Computed values

(010)-oriented Al7Ga2W2 surface (C2/m), 8.1 Å slab
functional: HISS+SOC
work function Φ: 4.1 eV

(0001)-oriented Au2Pt7 surface (P-31m), 13.7 Å slab
functional: TM
work function Φ: 5.8 eV

(11-20)-oriented C2S2YZr3 surface (P3m1), 6.9 Å slab
functional: PBEsol
work function Φ: 3.2 eV

(110)-oriented LuZn2 surface (Imma), 5.5 Å slab
functional: HSE06
work function Φ: 3.5 eV

(10-10)-oriented Bi2La6Zn surface (P-62m), 15.0 Å slab
functional: r²SCAN
work function Φ: 2.8 eV

(100)-oriented CoNiPt2 surface (I4/mmm), 3.8 Å slab
functional: HSE06
remark: doubtful: the cells may be in different spin or electronic states, so their differences needn't come from the stated change
work function Φ: 5.0 eV

(010)-oriented Ag2CaMg5 surface (Immm), 8.7 Å slab
functional: r2SCAN+D3(BJ)-ATM
work function Φ: 3.3 eV

ReS4Se2W2 (Cm), 2D form, 2L
functional: r²SCAN
remark: doubtful
work function Φ: 4.2 eV

(10-10)-oriented Ti5Zr surface (P-62m), 13.3 Å slab
functional: r²SCAN
work function Φ: 3.2 eV

(010)-oriented Ge4Ta3Zr2 surface (P21/c), 10.4 Å slab
functional: BEEF-vdW
work function Φ: 3.9 eV

(100)-oriented Au2EuGe2 surface (I4/mmm), 6.6 Å slab
functional: HSE06
work function Φ: 4.2 eV

(001)-oriented Al8Co2Fe surface (Immm), 15.9 Å slab
functional: r²SCAN
remark: not the ground state; doubtful
work function Φ: 4.5 eV

(110)-oriented HfMgZn2 surface (Fm-3m), 6.9 Å slab
functional: PBEsol
work function Φ: 4.5 eV

(110)-oriented CaY8 surface (I4/mmm), 22.6 Å slab
functional: BEEF-vdW
work function Φ: 2.9 eV

(001)-oriented Br2I4Rb2Tc surface (C2/m), 12.6 Å slab
functional: LDA
remark: doubtful: a label or description may not fit the structure that was computed
work function Φ: 5.1 eV

(110)-oriented NiZn13 surface (C2/m), 12.0 Å slab
functional: HISS
work function Φ: 4.6 eV

(010)-oriented MoNiRu surface (P21/m), 8.4 Å slab
functional: r²SCAN
work function Φ: 4.8 eV

BiGaGe2, (110) slab, thickness of about 8 Å, with substitution of the outermost Bi by Sb
functional: LDA
work function Φ: 4.5 eV

Co2PtPd (P4/mmm), (110) surface, 7.5 Å film
functional: PBEsol
work function Φ: 5.0 eV

(010)-oriented Al8GeIr2 surface (C2/m), 14.2 Å slab
functional: r2SCAN+SOC
work function Φ: 4.4 eV

(001)-oriented BRh2 surface (Pnnm), 9.4 Å slab
functional: rev-vdW-DF2
work function Φ: 5.3 eV

(11-20)-oriented Mo2N4TiV surface (P-6m2), 4.2 Å slab
functional: r2SCAN+SOC
work function Φ: 3.8 eV

(001)-oriented Hf4N4Ta surface (I4/m), 4.5 Å slab
functional: HSE06
work function Φ: 2.8 eV

(110)-oriented AgBiIn surface (F-43m), 7.2 Å slab
functional: PBEsol+D3(BJ)
work function Φ: 4.4 eV